elementary step HCOOH* → CHOH* + O* on N(CH3)2-covered Mo(321) with 3.6 preadsorbed N(CH3)2 per nm², slab cell with a surface area of 1.11 nm²
functional: harmonic transition-state theory on RPBE//rev-vdW-DF2
remark: an adsorbed state may be short-lived
log10 of the reverse rate constant in s⁻¹ at 300 °C, per site at unit coverages: 1.4

reaction cyclo[CH(O)CHCHCHCH]* → (Cp)* + O* on Rh(111) precovered with 9.9 O per nm², slab cell with a surface area of 1.01 nm²
functional: harmonic transition-state theory on r2SCAN+rVV10//rev-vdW-DF2
remark: the same calculation in rev-vdW-DF2 missed its lab check on clean surfaces' barriers; the layer rearranges into a higher form than its reference, and a lower one may exist; the search may have missed a lower arrangement of the layer; the slab's lower magnetic state isn't used
log10 of the reverse rate constant in s⁻¹ at 300 °C, per site at unit coverages: -3.7

reaction Ir(C2H4)2(acac)* → Ir(CH3C(O)CHC(CH2)O)(C2H4)2* + H* on Ir(100), acac: acetylacetonate
functional: harmonic transition-state theory on r2SCAN+rVV10//rev-vdW-DF2
remark: the same calculation in rev-vdW-DF2 missed its lab check on barriers; a bond is so stretched that an adsorbate may be little more than its pieces; it probably has a faster way to split
log10 of the reverse rate constant in s⁻¹ at 300 °C, per site at unit coverages: -1.1

reaction Ru(PhEt)(chd)* → Ru(cyclo[CH2CHCHCHCHCH])(PhEt)* + H* on Ru(10-15), PhEt: ethylbenzene, chd: 1,3-cyclohexadiene
functional: harmonic transition-state theory on RPBE//rev-vdW-DF2
remark: an adsorbate's ring lies on the surface, and has nearly left its metal
log10 of the reverse rate constant in s⁻¹ at 300 °C, per site at unit coverages: 9.1

on Pt(111), the step Pt(cyclo-C(CH2)CHCHCHCH)(a) → Pt(a) + cyclo-C(CH2)CHCHCHCH(a)
functional: harmonic transition-state theory on optB88-vdW//rev-vdW-DF2
remark: the same calculation in rev-vdW-DF2 missed its lab check on barriers
log10 of the reverse rate constant in s⁻¹ at 300 °C, per site at unit coverages: 8.6

the reaction SiH2I2* → SiH2I* + I* on Si-terminated tetragonal WSi2(112) precovered with 12.9 O per nm², 1.24 nm² cell
functional: harmonic transition-state theory on RPBE//rev-vdW-DF2
remark: the surface itself rearranges; may include a further rebuilding of the surface; only an estimate, as no saddle converged
log10 of the reverse rate constant in s⁻¹ at 300 °C, per site at unit coverages: -0.4
common logarithm of the reaction probability per surface collision from the gas phase at 300 °C, layer blocking not included: -22.7

elementary step CH2CHCHC* → CHCHCHC* + H* on the Al/Cu-terminated θ-CuAl2(101) surface
functional: harmonic transition-state theory on r2SCAN+rVV10//rev-vdW-DF2
remark: the same calculation in rev-vdW-DF2 missed its lab check on barriers
log10 of the reverse rate constant in s⁻¹ at 300 °C, per site at unit coverages: 5.8